First-principles data

* LaAu2ZnCd [No. 22]: DFT (LDA) (remark: doubtful: it includes the strain energy of another functional's geometry) LaAu2Zn2–LaAu2Cd2 mixing energy (I4/mmm endmembers as reference) 20.49 meV per atom